{"formula": "YAG (yttrium aluminium garnet)", "case": "Pb at the Al position (Pb_Al), at the 16a Wyckoff position, CN = 6 (O), d_avg = 1.92 Å, Δμ_i = 0 for all exchanged species, referenced to the pure elements", "xc": "r2SCAN with HSE06 band edges", "remark": "not checked against measurements", "formation energy with the Fermi level at midgap [eV]": 7.40, "energetically most favorable charge state, Fermi level halfway between VBM and CBM [e]": 1}
{"formula": "AlGaSb2", "sg": "P-4m2, #115", "case": "Li at the Al position (Li_Al), ordered alloy, chemical potentials referenced to the elemental phases", "xc": "r2SCAN+rVV10 with HSE06 band edges", "remark": "not checked against measurements", "formation energy with the Fermi level at midgap [eV]": 0.70, "energetically most favorable charge state, Fermi level halfway between VBM and CBM [e]": -2}
{"formula": "AlInP2", "sg": "P-4m2, #115", "case": "Re at the Al position (Re_Al), dopant-favourable growth limit, (Δμ_Re, Δμ_Al) = (-0.13, -0.83) eV with respect to the elements", "xc": "r2SCAN with HSE06 band edges", "remark": "not checked against measurements", "formation energy with the Fermi level at midgap [eV]": 2.48}
{"formula": "YAl3N4", "sg": "Cm", "case": "Ag on Y's site, an ordered alloy, with the pure elements as reservoirs", "xc": "r2SCAN with HSE06 band edges", "remark": "not checked against measurements", "formation energy with the Fermi level at midgap [eV]": 5.98, "energetically most favorable charge state, Fermi level halfway between VBM and CBM [e]": -1}